First-principles data

a-InGaO (In:Ga = 3:1), In atom (bonded to 6 O; to 5 O without the defect; 2.72 Å from the defect) at interstitial H (charge +1; as a hydroxyl; nearest metals In at 2.7 Å, In at 2.7 Å, In at 2.8 Å, Ga at 3.1 Å and In at 3.5 Å) by HSE06 on r2SCAN geometries (remark: such values missed their lab check, which had only other elements; a learned potential made the glass) → nuclear quadrupole interaction constant C_Q(¹¹⁵In) 188 MHz
a-InGaO (In:Ga = 2:1), In atom (bonded to 7 O at 2.15 to 2.60 Å), no defects, quench #5 by DFT-r2SCAN (remark: such values missed their lab check, which had only other elements; a learned potential made the glass) → nuclear quadrupole interaction constant C_Q(¹¹⁵In) 206 MHz, electric field gradient asymmetry parameter 0.26